compound, case, method, remark, "ΔG_ads (harmonic approximation, 200 °C, 10 Pa) [eV]", "ΔG_ads (harmonic approximation, 300 °C, 10 Pa) [eV]", "ΔG_ads (harmonic approximation, 400 °C, 10 Pa) [eV]"
cyclopentadiene adsorbed on Rh(111), -, RPBE//rev-vdW-DF2, the same calculation in rev-vdW-DF2 missed its lab check on binding energies, 0.55, 0.83, 1.11
SiH2Cl2 on the (321) surface of molybdenum, -, optB88-vdW//rev-vdW-DF2, "the same calculation in rev-vdW-DF2 missed its lab check on binding energies; some starts fell apart, so it may be short-lived", 0.33, 0.56, 0.80
CH3C(CH2)CH3 adsorbed on Si-terminated hexagonal MoSi2(10-11), -, optB88-vdW//rev-vdW-DF2, the same calculation in rev-vdW-DF2 missed its lab check on binding energies, 0.07, 0.34, 0.62
CH3CH2CH2N(CH3)CH3 adsorbed on Ni/Si-terminated NiSi(111), -, optB88-vdW//rev-vdW-DF2, the same calculation in rev-vdW-DF2 missed its lab check on binding energies, -0.07, 0.21, 0.49
"CH3C(CH3)O* on TiSi2(131) (C54 phase, Si/Ti termination, cell with a < b < c)", -, RPBE//rev-vdW-DF2, the same calculation in rev-vdW-DF2 missed its lab check on binding energies, 0.45, 0.74, 1.02
SiH3Br adsorbed on the Si-terminated NbSi2(10-12) surface, -, r²SCAN+rVV10//rev-vdW-DF2, the same calculation in rev-vdW-DF2 missed its lab check on binding energies, 0.20, 0.46, 0.71
Hdmpd adsorbed on Ru(10-11), "Hdmpd: 2,4-dimethyl-1,3-pentadiene", rev-vdW-DF2, this method missed its lab check on binding energies, -1.33, -1.02, -0.72
cyclo[CH2CH2CH2CHCH] adsorbed on Al/Co-terminated CoAl(110), -, rev-vdW-DF2, this method missed its lab check on binding energies, -0.06, 0.22, 0.50
"SiCl2I2/TiSi(210) (Si termination, lattice parameters b < c < a)", -, RPBE//rev-vdW-DF2, "the same calculation in rev-vdW-DF2 missed its lab check on binding energies; an adsorbate has partly split; some starts fell apart, so it may be short-lived", 0.82, 1.08, 1.34